DFT results

According to DD-PBE0, CaMgPH (space group R-3m, #166) ((0001) plane strained biaxially by -1%) has a calculated direct gap E_g,dir of 3.159 eV.
At the LC-ωPBE level, Ba3Be3As2PH3 (space group R3, #146) shows a calculated direct gap E_g,dir of 7.048 eV.